First-principles data

crystal, symmetry, functional, mean phonon frequency ⟨ω⟩ for Ba atoms [cm-1], mean phonon frequency ⟨ω⟩ for Pd atoms [cm-1], mean phonon frequency ⟨ω⟩ for O atoms [cm-1]
BaPdO2, Cmcm, r2SCAN, 105, 190, 391